First-principles data

crystal & symmetry & theory & remark & result \\
\hline
I1 Mo3 Se3 & R-3, no. 148 & Boltzmann equation in r2SCAN+rVV10 & without scattering by electrons; metallic, and in good metals electrons carry most of the heat; the lattice part leaves out scattering by electrons, so may be too high & ratio of the best direction's lattice thermal conductivity to the worst's at 300 K by the Boltzmann equation in r2SCAN 1.05; lattice thermal conductivity in its worst direction at 300 K by the Boltzmann equation in r2SCAN 4.05 W/(m K); mean lattice thermal conductivity in r2SCAN with dispersion forces at 300 K 4.11 W/(m K) \\
Al1 Cu2 Ga1 S4 & I-4, no. 82 & Boltzmann equation in r2SCAN & - & ratio of the best direction's lattice thermal conductivity to the worst's at 300 K by the Boltzmann equation in r2SCAN 1.05; lattice thermal conductivity in its worst direction at 300 K by the Boltzmann equation in r2SCAN 7.97 W/(m K); mean width of the phonons, as a share of their frequency, in r2SCAN at 300 K 2.7 %; mean lattice thermal conductivity at 300 K by the Boltzmann equation in r2SCAN 8.22 W/(m K) \\
AgIn2AsTe2 & I-4m2 & Boltzmann equation in r2SCAN+rVV10 & - & ratio of the best direction's lattice thermal conductivity to the worst's at 300 K by the Boltzmann equation in r2SCAN 1.88; lattice thermal conductivity in its worst direction at 300 K by the Boltzmann equation in r2SCAN 1.22 W/(m K); mean width of the phonons, as a share of their frequency, in r2SCAN with dispersion forces at 300 K 4.7 %; mean lattice thermal conductivity at 300 K by the Boltzmann equation in r2SCAN 1.95 W/(m K) \\
Mo2O3 (dimolybdenum trioxide) & R-3c, no. 167 & Boltzmann equation in r2SCAN & without scattering by electrons & ratio of the best direction's lattice thermal conductivity to the worst's at 300 K by the Boltzmann equation in r2SCAN 1.41; lattice thermal conductivity in its worst direction at 300 K by the Boltzmann equation in r2SCAN 34.46 W/(m K); mean lattice thermal conductivity at 300 K by the Boltzmann equation in r2SCAN 39.13 W/(m K) \\
Mn3TeO6 (trimanganese tellurate) & R-3, no. 148 & Boltzmann equation in r2SCAN & without scattering by spins & ratio of the best direction's lattice thermal conductivity to the worst's at 300 K by the Boltzmann equation in r2SCAN 1.19; lattice thermal conductivity in its worst direction at 300 K by the Boltzmann equation in r2SCAN 2.99 W/(m K); mean lattice thermal conductivity in r2SCAN at 300 K 3.38 W/(m K) \\
Cu1 F6 Pt1 & P-1, no. 2 & Boltzmann equation in r2SCAN & without scattering by spins & ratio of the best direction's lattice thermal conductivity to the worst's at 300 K by the Boltzmann equation in r2SCAN 1.18; lattice thermal conductivity in its worst direction at 300 K by the Boltzmann equation in r2SCAN 2.91 W/(m K); mean lattice thermal conductivity in r2SCAN at 300 K 3.13 W/(m K) \\
La2 O1 Sn1 & P4/nmm, no. 129 & Boltzmann equation in r2SCAN & without scattering by electrons; metallic, and in good metals electrons carry most of the heat; the lattice part leaves out scattering by electrons, so may be too high & ratio of the best direction's lattice thermal conductivity to the worst's at 300 K by the Boltzmann equation in r2SCAN 2.46; lattice thermal conductivity in r2SCAN at 300 K in the worst direction 3.27 W/(m K); mean lattice thermal conductivity at 300 K by the Boltzmann equation in r2SCAN 6.47 W/(m K) \\
Ag1 Pd2 Se3 & P-3m1, no. 164 & Boltzmann equation in r2SCAN & without scattering by electrons & ratio of the best direction's lattice thermal conductivity to the worst's at 300 K by the Boltzmann equation in r2SCAN 2.14; lattice thermal conductivity in its worst direction at 300 K by the Boltzmann equation in r2SCAN 0.66 W/(m K); mean lattice thermal conductivity in r2SCAN at 300 K 1.17 W/(m K) \\
As2 Mn2 Ra1 & I4/mmm, no. 139 & Boltzmann equation in r2SCAN & without scattering by spins & ratio of the best direction's lattice thermal conductivity to the worst's at 300 K by the Boltzmann equation in r2SCAN 1.64; lattice thermal conductivity in its worst direction at 300 K by the Boltzmann equation in r2SCAN 2.60 W/(m K); mean lattice thermal conductivity in r2SCAN at 300 K 3.72 W/(m K) \\
distorted infinite-layer CaFeO2 & - & Boltzmann equation in r2SCAN & without scattering by spins & ratio of the best direction's lattice thermal conductivity to the worst's at 300 K by the Boltzmann equation in r2SCAN 1.64; lattice thermal conductivity in its worst direction at 300 K by the Boltzmann equation in r2SCAN 4.88 W/(m K); mean lattice thermal conductivity in r2SCAN at 300 K 6.98 W/(m K) \\
matlockite-type BaClF & P4/nmm & Boltzmann equation in r2SCAN & - & ratio of the best direction's lattice thermal conductivity to the worst's at 300 K by the Boltzmann equation in r2SCAN 1.53; lattice thermal conductivity in its worst direction at 300 K by the Boltzmann equation in r2SCAN 2.18 W/(m K); mean width of the phonons, as a share of their frequency, in r2SCAN at 300 K 2.5 %; mean lattice thermal conductivity at 300 K by the Boltzmann equation in r2SCAN 2.95 W/(m K) \\
MgInAlS4 & I-4 & Boltzmann equation in r2SCAN+rVV10 & - & ratio of the best direction's lattice thermal conductivity to the worst's at 300 K by the Boltzmann equation in r2SCAN 1.34; lattice thermal conductivity in its worst direction at 300 K by the Boltzmann equation in r2SCAN 6.58 W/(m K); mean width of the phonons, as a share of their frequency, in r2SCAN with dispersion forces at 300 K 1.1 %; mean lattice thermal conductivity at 300 K by the Boltzmann equation in r2SCAN 7.32 W/(m K) \\